compound & system & method & remark & result \\
\hline
(101)-oriented α-cristobalite SiO$_2$ with 4.9 × 10¹⁴ surface Si-CH$_3$ groups/cm² & C atom (in C4F6; bonded to 2 F and C) of reacted hexafluorobutadiene (turned into C5H3F6 (with CH3 from the slab, on Si)), surface concentration Γ = 0.61 nm⁻² & r2SCAN ΔSCF on r2SCAN+rVV10 geometries & not checked against measurements; other products may be lower & C 1s CLS vs. the C site with 2 F and one C as bonded neighbors in gas-phase C$_4$F$_6$ -1.51 eV; initial-state contribution to the C 1s core-level shift relative to C bonded to 2 F and C in gas-phase C$_4$F$_6$ -0.71 eV; C 1s final-state shift vs. C with 2 F and one C as nearest neighbors in C$_4$F$_6$ vapor -0.80 eV \\
HfO$_2$ (amorphous, 6.7 surface OH per nm²) & C atom (bonded to 3 F and C) of intact adsorbed CF3COOH, surface concentration Γ = 0.84 nm⁻² & PBEsol ΔSCF on r2SCAN+rVV10 geometries & not checked against measurements; one small patch, and a learned potential made the glass; at best metastable, as a reacted form is lower; a bond of the surface opens & C 1s CLS vs. the C site with 3 F and one C as bonded neighbors in gas-phase CF$_3$COOH -2.49 eV \\
H-covered Ru(0001) (θ = 1 ML, fcc sites) & C atom (bonded to 3 H and N; one of 8 alike) of intact adsorbed Zr(NMe2)4, surface concentration Γ = 0.99 nm⁻² & PBEsol ΔSCF on r2SCAN+rVV10 geometries & not checked against measurements; partly dissociated, with a bond stretched by over 18%; a bond of the surface opens & shift in carbon 1s binding energy from that of carbon bonded to 3 H and N in gaseous tetrakis(dimethylamino)zirconium, after addition of the adsorbate-free surface's work function -0.67 eV \\
bare Mo(110) surface & C atom (bonded to 3 F and C; C-F 1.33 to 1.38 Å, C-C 1.50 Å) of intact adsorbed hexafluoroacetylacetone (enol), surface concentration Γ = 0.89 nm⁻² & r2SCAN ΔSCF on r2SCAN+rVV10 geometries & not checked against measurements & core-level C 1s binding-energy shift (relative to C bonded to 3 F and C in gaseous Hhfac, 1.34, 1.34, 1.34 and 1.52 Å from its heavy neighbours, after adding the adsorbate-free surface's work function) -2.53 eV; initial-state part of the C 1s shift (relative to C bonded to 3 F and C in gaseous Hhfac, 1.34, 1.34, 1.34 and 1.52 Å from its heavy neighbours, after adding the adsorbate-free surface's work function) 0.00 eV; final-state (screening) part of the C 1s shift (relative to C bonded to 3 F and C in gaseous Hhfac, 1.34, 1.34, 1.34 and 1.52 Å from its heavy neighbours, after adding the adsorbate-free surface's work function) -2.53 eV \\